Relaxed structures from a DFT study of an adlayer of CHC on Al-terminated Al3Ti(110)

They can include metastable forms and reference structures, such as a clean host or a free molecule. Learned potentials proposed many of the starting structures, and made any amorphous part.

A slab (Al66Ti18), relaxed in rev-vdW-DF2 with the first 48 atoms held:
84
Lattice="10.842 0 0 -2.7105 12.9145 0 0 0 27.5" pbc="T T F"
Al 1.355 2.152 6
Al 4.066 2.152 6
Al 6.776 2.152 6
Al 9.487 2.152 6
Al -1.355 6.457 6
Al 1.355 6.457 6
Al 4.066 6.457 6
Al 6.776 6.457 6
Al -1.355 10.762 6
Al 1.355 10.762 6
Al 4.066 10.762 6
Al 6.776 10.762 6
Al 0 0 7.355
Ti 2.711 0 7.355
Al 5.421 0 7.355
Ti 8.132 0 7.355
Ti 0 4.305 7.355
Al 2.71 4.305 7.355
Ti 5.421 4.305 7.355
Al 8.132 4.305 7.355
Al 0 8.61 7.355
Ti 2.711 8.61 7.355
Al 5.421 8.61 7.355
Ti 8.131 8.61 7.355
Al 1.355 2.152 8.71
Al 4.066 2.152 8.71
Al 6.776 2.152 8.71
Al 9.487 2.152 8.71
Al -1.355 6.457 8.71
Al 1.355 6.457 8.71
Al 4.066 6.457 8.71
Al 6.776 6.457 8.71
Al -1.355 10.762 8.71
Al 1.355 10.762 8.71
Al 4.066 10.762 8.71
Al 6.776 10.762 8.71
Ti 0 0 10.066
Al 2.711 0 10.066
Ti 5.421 0 10.066
Al 8.132 0 10.066
Al 0 4.305 10.066
Ti 2.71 4.305 10.066
Al 5.421 4.305 10.066
Ti 8.132 4.305 10.066
Ti 0 8.61 10.066
Al 2.711 8.61 10.066
Ti 5.421 8.61 10.066
Al 8.131 8.61 10.066
Al 1.356 2.153 11.407
Al 4.066 2.152 11.408
Al 6.777 2.152 11.408
Al 9.487 2.153 11.408
Al -1.356 6.457 11.408
Al 1.355 6.457 11.408
Al 4.066 6.457 11.407
Al 6.776 6.457 11.408
Al -1.355 10.763 11.408
Al 1.355 10.762 11.407
Al 4.066 10.762 11.408
Al 6.776 10.762 11.407
Ti 2.711 0 12.782
Ti 8.132 0 12.782
Ti 0 4.305 12.782
Ti 5.421 4.305 12.782
Ti 2.711 8.61 12.782
Ti 8.132 8.61 12.782
Al 0 0 12.963
Al 5.421 0 12.962
Al 2.711 4.305 12.962
Al 8.131 4.305 12.962
Al 0 8.609 12.963
Al 5.421 8.61 12.962
Al 1.355 2.153 14.06
Al 4.066 2.153 14.061
Al 6.776 2.152 14.06
Al 9.486 2.153 14.061
Al -1.355 6.457 14.061
Al 1.355 6.457 14.061
Al 4.066 6.458 14.06
Al 6.777 6.457 14.062
Al -1.355 10.762 14.061
Al 1.356 10.762 14.06
Al 4.066 10.762 14.061
Al 6.776 10.762 14.06
